DFT results

Within PET-OMat-S (machine-learned potential), Cs4HfGeCl12 (R-3m) is found to have a bulk modulus of 9 GPa.

Within PBE, CuAu-ordered GaP0.5As0.5 (-1.6% biaxial strain in the (001) plane) is found to have a hole mass (harmonic mean over directions) of 0.131 m_e, an energy relative to the unstrained cell of 4.531 meV/atom and a mean in-plane stress, positive in tension of -2.041 GPa.

Sn3N4 (P31c) was studied in PET-MAD-S 1.6+D3(BJ) (machine-learned potential), where its lowest optical phonon at the zone centre (negative if imaginary) equals 65.51 cm⁻¹.

Within PBE+D3, Cs2NaAuCl6 (I4/mmm) (remark: doubtful) is found to have a hole mass (harmonic mean over directions) of 2.360 m_e.